Formula & System & Method & Remark & Reaction threshold energy from thermochemistry at 0 K [eV] \\
\hline
the gas-phase dissociative electron attachment e⁻ + Zr(OH)2 → Zr(OH) + OH⁻ & - & CCSD(T)//ωB97X-D3(BJ) & not checked against measurements; a ground state's spin is unsure & 3.54 \\
the gas-phase ion-pair formation e⁻ + SiEtF2 → SiEtF⁺ + F⁻ + e⁻ & - & B2GP-PLYP-D3(BJ)//ωB97X-D3(BJ) & not checked against measurements & 10.31 \\
gas-phase dissociative electron attachment e⁻ + SnH2(iPr) → SnH2⁻ + iPr & - & B2GP-PLYP-D3(BJ)//ωB97X-D3(BJ) & not checked against measurements & 0.28 \\
gas-phase dissociative electron attachment e⁻ + TiCp2Me2 → TiCpMe2 + Cp⁻ & - & ωB97M-V//ωB97X-D3(BJ) & not checked against measurements & 1.28 \\
the gas-phase dissociative electron attachment e⁻ + SeMe(NHMe) → Se(NHMe)⁻ + CH3 & - & r2SCAN-D4//ωB97X-D3(BJ) & not checked against measurements & 0.76 \\
H⁻ production by DEA to gas-phase HNiPr$_{2}$ with (CH$_{3}$)$_{2}$CHNHCH(CH$_{2}$)CH$_{3}$ as the neutral fragment & parent molecule: diisopropylamine & CCSD(T)//ωB97X-D3(BJ) & not checked against measurements & 3.59 \\
gas-phase dissociative ionization e⁻ + Hf(NMe2)2(OH)2 → Hf(NMe2)2(OH)⁺ + OH + 2 e⁻ & - & r2SCAN-D4//ωB97X-D3(BJ) & not checked against measurements & 11.14 \\
gas-phase BH(OH)⁺ production via e⁻ + BH(OH)$_{2}$ → BH(OH)⁺ + OH + 2e⁻ & - & CCSD(T)//ωB97X-D3(BJ) & not checked against measurements & 13.31 \\
gas-phase dissociative electron attachment e⁻ + TiCl(NMe2) → Ti(NMe2)⁻ + Cl & - & B2GP-PLYP-D3(BJ)//ωB97X-D3(BJ) & not checked against measurements & 4.48 \\
the gas-phase dissociative ionization e⁻ + Bi(SH) → Bi⁺ + SH + 2 e⁻ & - & B2GP-PLYP-D3(BJ)//ωB97X-D3(BJ) & not checked against measurements; an atom's spin-orbit lowering may be too small & 9.50 \\
Cl⁻ production by DEA to gas-phase YCl$_{3}$ with YCl$_{2}$ as the neutral fragment & - & CCSD(T)//ωB97X-D3(BJ) & not checked against measurements & 1.78 \\
gas-phase dissociative electron attachment e⁻ + Ta(NtBu)(NEtMe)3 → Ta(NEtMe)3⁻ + NtBu & - & r2SCAN-D4//ωB97X-D3(BJ) & not checked against measurements; the double hybrid and the other functionals disagree & 6.14 \\
dissociative (e,2e) reaction of gas-phase SiH$_{2}$FCl leading to neutral SiH$_{2}$F and the Cl⁺ ion & - & CCSD(T)//ωB97X-D3(BJ) & not checked against measurements & 17.79 \\
dissociative (e,2e) reaction of gas-phase WO(NH$_{2}$)$_{2}$ leading to neutral W(NH$_{2}$)$_{2}$ and the O⁺ ion & - & PBE0-D3(BJ)//ωB97X-D3(BJ) & not checked against measurements; a ground state's spin is unsure & 21.56 \\
gas-phase dissociative ionization e⁻ + HfCl2(OMe)2 → HfCl(OMe)2 + Cl⁺ + 2 e⁻ & - & r2SCAN-D4//ωB97X-D3(BJ) & not checked against measurements & 18.35 \\
gas-phase dissociative electron attachment e⁻ + GeMe(OH)2 → GeMe(OH) + OH⁻ & - & PBE0-D3(BJ)//ωB97X-D3(BJ) & not checked against measurements & 1.17 \\
O⁻ production by DEA to gas-phase ReO$_{3}$(OH) with ReO$_{2}$(OH) as the neutral fragment & - & B2GP-PLYP-D3(BJ)//ωB97X-D3(BJ) & not checked against measurements & 4.71 \\
ion-pair dissociation of gaseous La(OH) into La⁺ and OH⁻ by electron impact & - & ωB97M-V//ωB97X-D3(BJ) & not checked against measurements; an atom's spin-orbit lowering may be too small & 9.19 \\
the gas-phase dissociative ionization e⁻ + NSi2H6 → SiH3NSiH2⁺ + H + 2 e⁻ & parent molecule: disilylaminyl radical & B2GP-PLYP-D3(BJ)//ωB97X-D3(BJ) & not checked against measurements & 10.47 \\
the gas-phase dissociative electron attachment e⁻ + SiH3(CH2Ph) → SiH3⁻ + CH2Ph & - & PBE0-D3(BJ)//ωB97X-D3(BJ) & not checked against measurements & 1.73 \\
the gas-phase dissociative ionization e⁻ + CHF=CF → CHFC + F⁺ + 2 e⁻ & parent molecule: 1,2-difluorovinyl radical & PBE0-D3(BJ)//ωB97X-D3(BJ) & not checked against measurements & 22.06 \\
gas-phase dissociative ionization e⁻ + Hhfac → CF3C(O)CHC(CF2)OH⁺ + F + 2 e⁻ & parent molecule: hexafluoroacetylacetone (enol) & r2SCAN-D4//ωB97X-D3(BJ) & - & 13.24 \\
the gas-phase ion-pair formation e⁻ + WCl2Br2 → WCl2Br⁺ + Br⁻ + e⁻ & - & B2GP-PLYP-D3(BJ)//ωB97X-D3(BJ) & not checked against measurements; a ground state's spin is unsure & 8.18 \\
the gas-phase dissociative ionization e⁻ + Me2O → CH2OMe + H⁺ + 2 e⁻ & parent molecule: dimethyl ether & CCSD(T)//ωB97X-D3(BJ) & - & 17.68 \\
gas-phase dissociative electron attachment e⁻ + MoCpH → MoCp⁻ + H & - & CCSD(T)//ωB97X-D3(BJ) & not checked against measurements; some of this molecule's thresholds have a large triples correction; a ground state's spin is unsure & 2.08 \\
dissociative (e,2e) reaction of gas-phase HOCO leading to neutral CO$_{2}$ and the H⁺ ion & parent molecule: hydroxyformyl radical & r2SCAN-D4//ωB97X-D3(BJ) & not checked against measurements & 13.61 \\
gas-phase dissociative electron attachment e⁻ + AsH(NMe2) → As(NMe2)⁻ + H & - & r2SCAN-D4//ωB97X-D3(BJ) & not checked against measurements & 2.10 \\
gas-phase dipolar dissociation e⁻ + LaF → La⁺ + F⁻ + e⁻ & - & CCSD(T)//ωB97X-D3(BJ) & not checked against measurements; an atom's spin-orbit lowering may be too small & 8.94 \\
gas-phase dissociative electron attachment e⁻ + CoCp(CO) → CoCp⁻ + CO & - & CCSD(T)//ωB97X-D3(BJ) & not checked against measurements; some of this molecule's thresholds have a large triples correction; a structure keeps a stray imaginary mode & 1.25 \\
gas-phase electron-impact dissociative ionization CdBr + e⁻ → Br⁺ + Cd + 2e⁻ & - & CCSD(T)//ωB97X-D3(BJ) & not checked against measurements & 13.05 \\
the gas-phase dissociative ionization e⁻ + Rh(allyl)2 → Rh(allyl) + allyl⁺ + 2 e⁻ & - & CCSD(T)//ωB97X-D3(BJ) & not checked against measurements & 10.73 \\
the gas-phase dissociative electron attachment e⁻ + GaH2(NEtMe) → GaH(NEtMe)⁻ + H & - & PBE0-D3(BJ)//ωB97X-D3(BJ) & not checked against measurements & 2.06 \\